DFT results

GGA-PBEsol predicts that the Mg2Zn3Al2(110) surface [C2/m] (film thickness 11.1 Å) has a DOS near EF (about ±0.2 eV) of 0.362 states/eV per atom. r2SCAN+D4 predicts that the (010) surface of CaAg3Ga3 [P21/m] (8.7 Å film) has a DOS near EF (about ±0.2 eV) of 0.405 states/eV per atom. GGA-PBEsol predicts that Ta3Mo [Pmma] has a DOS near EF (about ±0.2 eV) of 0.922 states/eV per atom. GGA-PBEsol gives the NbGa(001) surface [I4_1/amd] (film thickness 14.8 Å) a DOS near EF (about ±0.2 eV) of 0.628 states/eV per atom. HSE06 predicts that a thin (11-20)-oriented layer of CaLa2Ir (roughly 8 angstroms thick, using the ordered phase's crystallographic axes, outermost calcium atoms replaced by yttrium) has a DOS near EF (about ±0.2 eV) of 0.790 states/eV per atom, a spin polarisation of the electronic states near the Fermi level of 16.92 % and a largest single-site spin moment (m_max) of 0.732 Bohr magnetons. HSE06 gives a thin (110)-oriented layer of TaPd2Zn (t ≈ 8 Å, outermost Pd atoms replaced with Rh) a DOS near EF (about ±0.2 eV) of 0.492 states/eV per atom. HSE06 gives a thin (100)-oriented layer of TaNb2W2Mo (around 10 Å in thickness, indices relative to the ordered structure's axes) a DOS near EF (about ±0.2 eV) of 0.915 states/eV per atom. AM05 gives the (110) surface of Sc4PtIn3 [P4/mmm] (6.8 Å film) (remark: doubtful) a DOS near EF (about ±0.2 eV) of 0.907 states/eV per atom. GGA-PBEsol predicts that Rh3Ga2Al2 [R-3m] has a DOS near EF (about ±0.2 eV) of 0.476 states/eV per atom, an arithmetic mean of the Voigt and Reuss shear moduli of 47.56 GPa, an E_Hill of 130.6 GPa, a C11 of 277.9 GPa, a C12 of 125.4 GPa and a C13 of 111.7 GPa. GGA-PBEsol predicts that the LaPd5Al2(100) surface [I4/mmm] (film thickness 4.2 Å) (remark: doubtful) has a DOS near EF (about ±0.2 eV) of 0.547 states/eV per atom. GGA-PBEsol gives the Sc4RhPd3(110) surface [P4/mmm] (film thickness 4.5 Å) a DOS near EF (about ±0.2 eV) of 0.740 states/eV per atom. LDA predicts that the MgZn2Al2(100) surface [I4/mmm] (film thickness 5.8 Å) (remark: doubtful) has a DOS near EF (about ±0.2 eV) of 0.479 states/eV per atom. r²SCAN gives the (001) surface of Pd6CuAl2 [Fmmm] (6.1 Å film) a DOS near EF (about ±0.2 eV) of 0.395 states/eV per atom. GGA-PBEsol predicts that Rh3NiAl6 [P3m1] has a DOS near EF (about ±0.2 eV) of 0.503 states/eV per atom, an arithmetic mean of the Voigt and Reuss shear moduli of 66.98 GPa, an E_Hill of 175.5 GPa, a C11 of 236.1 GPa, a C12 of 110.5 GPa and a C13 of 103.4 GPa. vdW-DF-cx predicts that a (110) film of NiCu4 (about 8 Å thick ({210} on the underlying cubic axes), with Ru for the outermost Cu) has a DOS near EF (about ±0.2 eV) of 0.824 states/eV per atom, a spin polarisation of the electronic states near the Fermi level of -49.37 % and a largest single-site spin moment (m_max) of 1.794 Bohr magnetons. TM gives the PdCu2(001) surface [I4/mmm] (film thickness 4.5 Å) a DOS near EF (about ±0.2 eV) of 0.442 states/eV per atom.